With r2SCAN+rVV10, we obtain for a Cl atom (bonded to Si, and to Ti of the surface; one of 4 alike) of intact adsorbed SiCl4 on bare (100) face of TiN (surface concentration Γ = 0.86 nm⁻²) (remark: at best metastable, as a reacted form is lower) a r(Cl-Si) of 2.22 Å, an interatomic distance of the Cl-Ti bond (adsorbate to substrate) of 2.60 Å and a perpendicular height above the outermost heavy atom of the adsorbate-free substrate of 2.5 Å.
Calculations on a Cl atom (in Cl3Si; bonded to Si; one of 3 alike) of reacted SiHCl3 (split into Cl3Si (on O) and H (on Si)) on dried a-SiO2 with strained, exposed Si atoms and 1.4 free OH groups per nm² (surface concentration Γ = 0.69 nm⁻²) with r2SCAN+rVV10 (remark: one small patch, and a learned potential made the glass; the surface is metastable, as it has a lower form; other products may be lower) yield a r(Cl-Si) of 2.02 Å and a perpendicular height above the outermost heavy atom of the adsorbate-free substrate of 2.6 Å.
With r2SCAN+rVV10, we obtain for a Cl atom (bonded to Si; one of 2 alike) of intact adsorbed Si2Cl6 on amorphous InGaZnO4 surface at a coverage of 6.9 OH per nm² (surface concentration Γ = 0.86 nm⁻²) (remark: one small patch, and a learned potential made the glass; the surface is metastable, as it has a lower form; at best metastable, as a reacted form is lower; a bond of the surface opens) a r(Cl-Si) of 2.05 Å and a perpendicular height above the outermost heavy atom of the adsorbate-free substrate of 3.4 Å.
With r2SCAN+rVV10, we obtain for a Cl atom (bonded to Si of the surface) of reacted HCl (split into Cl (on Si) and H (on Si)) on bare, unpassivated NiSi(010) (space group No. 62, Pnma setting, b shortest) (surface concentration Γ = 0.89 nm⁻²) (remark: the thin slab distorts; the surface is metastable, as it has a lower form; other products may be lower) an interatomic distance of the Cl-Si bond (adsorbate to substrate) of 2.09 Å and a perpendicular height above the outermost heavy atom of the adsorbate-free substrate of 2.1 Å.
With r2SCAN+rVV10, we obtain for a Cl atom (in Cl2HSi; bonded to Si; one of 2 alike) of reacted SiHCl3 (split into Cl2H2OSi (with OH from the slab, with no bond to the surface) and Cl (on Al)) on amorphous Al2O3 surface at a coverage of 7.2 OH per nm² (surface concentration Γ = 0.90 nm⁻²) (remark: one small patch, and a learned potential made the glass; the surface is metastable, as it has a lower form; other products may be lower) a r(Cl-Si) of 2.03 Å and a perpendicular height above the outermost heavy atom of the adsorbate-free substrate of 0.7 Å.
With r2SCAN+rVV10, we obtain for a Cl atom (in C3H7Cl2Si; bonded to Si; one of 2 alike) of the adsorbed product of the step Si-H* + Si(nPr)Cl3 → Si-Si(nPr)Cl2* + HCl on Si(100)-(2×1), with one H on each dimer atom (coverage 0.85 per nm²) (remark: the product may have lower forms) a r(Cl-Si) of 2.08 Å and a perpendicular height above the outermost heavy atom of the adsorbate-free substrate of 3.0 Å.
With r2SCAN+rVV10, we obtain for a Cl atom (in Cl2Si; bonded to Si, and to Rh of the surface) of reacted SiH2Cl2 (split into Cl2Si (on Rh) and 2 × H (on Rh)) on adsorbate-free Rh(111) (surface concentration Γ = 1.01 nm⁻²) (remark: other products may be lower) a r(Cl-Si) of 2.16 Å, an interatomic distance of the Cl-Rh bond (adsorbate to substrate) of 2.52 Å and a perpendicular height above the outermost heavy atom of the adsorbate-free substrate of 2.6 Å.
With r2SCAN+rVV10, we obtain for a Cl atom (bonded to Si, and to Hf of the surface; one of 2 alike) of intact adsorbed SiCl4 on clean monoclinic HfO2(-111) slab (surface concentration Γ = 0.76 nm⁻²) (remark: at best metastable, as a reacted form is lower) a r(Cl-Si) of 2.21 Å, an interatomic distance of the Cl-Hf bond (adsorbate to substrate) of 2.83 Å and a perpendicular height above the outermost heavy atom of the adsorbate-free substrate of 1.3 Å.
With r2SCAN+rVV10, we obtain for a Cl atom (in Cl2Si; bonded to Si; one of 2 alike) of the adsorbed product of the step N-SiCl3* + H → N-SiCl2* + HCl (earlier: SiCl4 binds at N-H and loses Cl as HCl) on (0001) surface of β-Si3N4 with NH2 and NH coverages of 6.0 and 6.0 nm⁻² (surface concentration Γ = 0.67 nm⁻²) (remark: the product may have lower forms) a r(Cl-Si) of 2.07 Å and a perpendicular height above the outermost heavy atom of the adsorbate-free substrate of 2.6 Å.
With r2SCAN+rVV10, we obtain for a Cl atom (in Cl2Si; bonded to Si) of reacted SiHCl3 (split into Cl2Si (on Co), H (on Co) and Cl (on Co)) on adsorbate-free Co(0001) (surface concentration Γ = 1.19 nm⁻²) (remark: other products may be lower) a r(Cl-Si) of 2.05 Å and a perpendicular height above the outermost heavy atom of the adsorbate-free substrate of 3.7 Å.
Calculations on a Cl atom (in ClSi; bonded to Si) of reacted SiH2Cl2 (split into ClSi (on Ru), 2 × H (on Ru) and Cl (on Al and Ru)) on bare (110) face of RuAl (surface concentration Γ = 1.00 nm⁻²) with r2SCAN+rVV10 (remark: other products may be lower) yield a r(Cl-Si) of 2.04 Å and a perpendicular height above the outermost heavy atom of the adsorbate-free substrate of 3.8 Å.
Calculations on a Cl atom (in Cl2HSi; bonded to Si, and to Zr of the surface) of reacted SiHCl3 (split into Cl2HSi (on O and Zr) and Cl (on Zr)) on hydroxylated monoclinic ZrO2(-111) surface (4.5 bridging OH/nm²) (surface concentration Γ = 0.75 nm⁻²) with r2SCAN+rVV10 (remark: other products may be lower) yield a r(Cl-Si) of 2.21 Å, an interatomic distance of the Cl-Zr bond (adsorbate to substrate) of 2.83 Å and a perpendicular height above the outermost heavy atom of the adsorbate-free substrate of 1.1 Å.
Calculations on a Cl atom (bonded to Si and Co of the surface) of reacted Si2Cl6 (split into Cl5Si2 (on Co) and Cl (on Co and Si)) on uncovered (111) face of CoSi2 with a terminal silicon–cobalt–silicon trilayer (surface concentration Γ = 0.91 nm⁻²) with r2SCAN+rVV10 (remark: other products may be lower) yield an interatomic distance of the Cl-Si bond (adsorbate to substrate) of 2.17 Å, an interatomic distance of the Cl-Co bond (adsorbate to substrate) of 2.35 Å and a perpendicular height above the outermost heavy atom of the adsorbate-free substrate of 1.7 Å.
Calculations on a Cl atom (bonded to Si; one of 3 alike) of intact adsorbed Si2Cl6 on bare (100) face of MgO (surface concentration Γ = 0.71 nm⁻²) with r2SCAN+rVV10 (remark: a bond of the surface opens) yield a r(Cl-Si) of 2.07 Å and a perpendicular height above the outermost heavy atom of the adsorbate-free substrate of 3.1 Å.
Calculations on a Cl atom (bonded to Si, and to Ir of the surface) of intact adsorbed SiCl4 on Ir(111), with a quarter layer of O in fcc hollows (2×2) (coverage 0.98 per nm²) with r2SCAN+rVV10 (remark: at best metastable, as a reacted form is lower) yield a r(Cl-Si) of 2.07 Å, an interatomic distance of the Cl-Ir bond (adsorbate to substrate) of 2.70 Å and a perpendicular height above the outermost heavy atom of the adsorbate-free substrate of 1.5 Å.
With r2SCAN+rVV10, we obtain for a Cl atom (bonded to Si; one of 2 alike) of intact adsorbed SiH2Cl2 on bare NiAl(110) (coverage 1.08 per nm²) (remark: partly dissociated, with a bond stretched by over 18%) a r(Cl-Si) of 2.08 Å and a perpendicular height above the outermost heavy atom of the adsorbate-free substrate of 3.1 Å.
Calculations on a Cl atom (bonded to Si, and to W of the surface; one of 3 alike) of intact adsorbed SiHCl3 on adsorbate-free W(110) (surface concentration Γ = 0.88 nm⁻²) with r2SCAN+rVV10 (remark: at best metastable, as a reacted form is lower) yield a r(Cl-Si) of 2.05 Å, an interatomic distance of the Cl-W bond (adsorbate to substrate) of 2.80 Å and a perpendicular height above the outermost heavy atom of the adsorbate-free substrate of 2.8 Å.
Calculations on a Cl atom (in C3H7Cl2Si; bonded to Si, and to Cu of the surface) of reacted Si(nPr)Cl3 (split into C3H7Cl2Si (on Cu) and Cl (on Cu)) on adsorbate-free Cu(111) (surface concentration Γ = 1.14 nm⁻²) with r2SCAN+rVV10 (remark: other products may be lower) yield a r(Cl-Si) of 2.14 Å, an interatomic distance of the Cl-Cu bond (adsorbate to substrate) of 2.66 Å and a perpendicular height above the outermost heavy atom of the adsorbate-free substrate of 2.7 Å.
Calculations on a Cl atom (bonded to Si; one of 2 alike) of gaseous silicon dichloride (SiCl2) (isolated molecule) with r2SCAN+rVV10 yield a r(Cl-Si) of 2.08 Å.
With r2SCAN+rVV10, we obtain for a Cl atom (bonded to Si, and to Ti of the surface) of intact adsorbed SiMe3Cl on clean C54 TiSi2(001) surface (surface concentration Γ = 0.64 nm⁻²) (remark: the thin slab distorts; the surface is metastable, as it has a lower form; at best metastable, as a reacted form is lower) a r(Cl-Si) of 2.14 Å, an interatomic distance of the Cl-Ti bond (adsorbate to substrate) of 2.66 Å and a perpendicular height above the outermost heavy atom of the adsorbate-free substrate of 2.7 Å.
Calculations on a Cl atom (bonded to Si; one of 2 alike) of intact adsorbed Si2Cl6 on adsorbate-free Mo(110) (surface concentration Γ = 0.89 nm⁻²) with r2SCAN+rVV10 (remark: at best metastable, as a reacted form is lower) yield a r(Cl-Si) of 2.04 Å and a perpendicular height above the outermost heavy atom of the adsorbate-free substrate of 5.5 Å.
With r2SCAN+rVV10, we obtain for a Cl atom (in Cl2HSi; bonded to Si; one of 2 alike) of reacted SiHCl3 (split into Cl2HSi (on Ge) and Cl (on Ge)) on pristine p(2×2)-reconstructed Ge(100) with buckled dimers (surface concentration Γ = 0.78 nm⁻²) (remark: other products may be lower) a r(Cl-Si) of 2.07 Å and a perpendicular height above the outermost heavy atom of the adsorbate-free substrate of 1.5 Å.